Computed values

compound, space group, method, remark, alloy formation enthalpy from the Pm-3m parent compounds SrTiO3 and CaTiO3 [meV per atom]
ordered Sr0.5Ca0.5TiO3, #225, PBEsol, doubtful: the cell and its end members may not have kept one structure, 2.210